First-principles data

Calculations on CuGa2Se3I [Cm] with r2SCAN+rVV10 yield a theoretical lowest direct bandgap of 0.85 eV and a theoretical Eg^SOC of 0.83 eV. With HSE06 hybrid DFT, we obtain for rhombohedral cesium strontium uranium sulfide Cs2SrU3S8 [R3m, no. 160] a theoretical lowest direct bandgap of 2.57 eV. Calculations on hexagonal BePo [P6_3mc, no. 186] with HSE06 hybrid DFT yield a theoretical lowest direct bandgap of 2.47 eV, a theoretical Eg^SOC of 1.51 eV and a theoretical direct band gap with SOC of 1.61 eV. Calculations on tetragonal C24H20BRb [I-42m, no. 121] with HSE06 hybrid DFT yield a theoretical lowest direct bandgap of 4.79 eV and a theoretical Eg^SOC of 4.73 eV. With HSE06 hybrid DFT, we obtain for orthorhombic AgAlP2S6 [Fdd2, no. 43] a theoretical lowest direct bandgap of 3.16 eV and a theoretical Eg^SOC of 3.15 eV. Calculations on triclinic C10H14DyN3O10 [P-1, no. 2] with HSE06 hybrid DFT (remark: 4f levels left out) yield a theoretical lowest direct bandgap of 3.50 eV. Calculations on triclinic C10H10N2O [P-1, no. 2] with HSE06 hybrid DFT yield a theoretical lowest direct bandgap of 3.71 eV and a theoretical Eg^SOC of 3.69 eV. Calculations on LiIn2PaSe4 [P2/m] with HSE06 hybrid DFT yield a theoretical lowest direct bandgap of 1.42 eV, a theoretical Eg^SOC of 0.82 eV and a theoretical direct band gap with SOC of 1.18 eV. With GW (G0W0 from r2SCAN), we obtain for rhombohedral ordered Ba0.5Sr0.5O [R-3m, no. 166] a theoretical lowest direct bandgap of 4.63 eV, a QP weight at the VBM of 0.75, a quasiparticle weight at the conduction band minimum of 0.84, a theoretical Eg^SOC of 4.58 eV and a theoretical direct band gap with SOC of 4.58 eV. With r2SCAN meta-GGA, we obtain for trigonal Ba3CaSb2O9 [P-3m1, no. 164] a theoretical lowest direct bandgap of 1.99 eV and a theoretical Eg^SOC of 1.85 eV. With HSE06 hybrid DFT, we obtain for mottramite (PbCuVO4(OH)) a theoretical lowest direct bandgap of 3.69 eV and a theoretical Eg^SOC of 3.67 eV. With HSE06 hybrid DFT, we obtain for monoclinic Bi4GeS7 [Cm, no. 8] a theoretical lowest direct bandgap of 1.31 eV, a theoretical Eg^SOC of 0.57 eV and a theoretical direct band gap with SOC of 0.66 eV.